Computed values

Crystal & Space group & Case & Functional & Remark & Result & experiment \\
\hline
titanous chloride & C2/c & - & HSE12s & doubtful: the cells may differ in a second way, such as a distortion that only some of them made, so their differences needn't come from the stated change & calculated energy gap 2.7 eV & - \\
AgAu3Sb & C2/c & - & GGA-PBEsol & - & average volume per atom 18 Å³/atom & - \\
B2Fe2NbTa & Amm2 & substitutional gallium on the boron site (site 1 of 2), 1 in 10 & LDA & - & density of states N(E) averaged over approximately EF ± 0.4 eV 0.466 states/eV per atom; spin polarization ratio near the Fermi energy -15.29 %; total magnetic moment per cell 19.89 μ_B; max. atomic spin moment ms 2.258 μ_B & - \\
NH4At & P-43m & (110) surface, 6.2 Å film & r²SCAN & - & γ_surf 0.1 J/m^2 & - \\
Ga4ScV2 & I4/mmm & neutral gallium vacancy, 28-atom cell & GGA-PBEsol & - & density of states N(E) averaged over approximately EF ± 0.4 eV 0.686 states/eV per atom & - \\
In5PAs2Sb2 & Imm2 & - & rev-vdW-DF2 & - & calculated energy gap between occupied and unoccupied states 0.000 eV & - \\
corundum-type diindium trioxide & R-3c & - & MACE-MPA-0 (machine-learned potential) & - & E_form -1.7 eV/atom & formation enthalpy -925.92 kJ/mol, or -1.9193 eV/atom (α, 298 K) \\
CaPtPdGa2 & P4/nmm & - & HISS & - & calculated energy gap 0.0 eV & - \\
Mo6Ag & Fmmm & (010) surface, 4.4 Å film & BEEF-vdW & - & calculated energy gap 0.0 eV & - \\
Mg5Ta3N8 & R-3m & neutral O interstitial, 32-atom cell, from the pure elements & r2SCAN+rVV10 & - & formation energy E_f 1.1 eV & - \\
Co3FeNi3 & P63/m & neutral cobalt vacancy, 28-atom cell, from the pure elements & GGA-PBEsol & - & formation energy E_f 2.1 eV & - \\
Ag2SbSeTe2 & Cmc21 & - & PET-OMat-S (machine-learned potential) & - & average volume per atom 33 Å³/atom & - \\
Fe2Pt3 & Fdd2 & - & EV93 & - & density of states N(E) averaged over approximately EF ± 0.4 eV 0.788 states/eV per atom; spin polarization ratio near the Fermi energy -53.65 %; max. atomic spin moment ms 3.140 μ_B & - \\
Cl4GeMn & C2/m & neutral chlorine-on-germanium antisite defect, 36-atom cell & r²SCAN & - & total magnetic moment per cell 29 μ_B; max. atomic spin moment ms 4.538 μ_B & - \\
TiIrAl5 & P4/mmm & - & HSE & - & density of states N(E) averaged over approximately EF ± 0.4 eV 0.314 states/eV per atom & - \\
(100) AuLaO3 surface & P21/m & 15.3 Å film & HSE & - & calculated energy gap 3.3 eV & - \\